Simulation summary

r2SCAN run on amorphous phase of In-Ga-Zn-O with 1:1:2 cation stoichiometry, Zn atom (bonded to 4 O; 3.71 Å from the defect) at interstitial H (charge +1; as a hydroxyl; nearest metals Zn at 2.2 Å, Zn at 2.4 Å, Zn at 2.5 Å, Ga at 2.5 Å and In at 2.7 Å) (remark: such values missed their lab check; a learned potential made the glass) finished: quadrupole coupling C_Q of ⁶⁷Zn = 8.7 MHz, field-gradient asymmetry η = 0.74
LAK on r2SCAN geometries run on a-InGaZnO4 (low density, 5.24 g/cc), Zn atom (bonded to 3 O; 2.37 Å from the defect) at an O vacancy (charge 0; the missing O was bonded to 1 Ga and 2 Zn; nearest metals Ga at 1.4 Å, Zn at 1.6 Å, Zn at 2.4 Å, Zn at 3.2 Å and In at 3.5 Å) (remark: such values missed their lab check; a learned potential made the glass) finished: quadrupole coupling C_Q of ⁶⁷Zn = 48.4 MHz